compound	case	method	remark	isotropic ²⁵Mg hyperfine coupling a [MHz]	axial ²⁵Mg hyperfine coupling b (A∥ = a + 2b) [MHz]
magnesium oxide	Rh at the Mg position (RhMg), charge 0, spin 1/2, about D4h symmetry, nucleus: Mg with 6 O at 2.09 to 2.10 Å, 4.22 Å from the atom with the most spin, mean of 4 alike	DD-PBE0 on HSE06 geometries	the isotropic part lacks core polarization	-0.68	-0.09